| crystal | space group | case | functional | ΔE<sub>sub</sub> [eV] |
|---|---|---|---|---|
| indium aluminum nitride (InAl<sub>5</sub>N<sub>6</sub>) | P31m | Zn on the Al site (Zn<sub>Al</sub>) (site 1 of 2), 1 in every 15 substituted | PBE | 4.37 |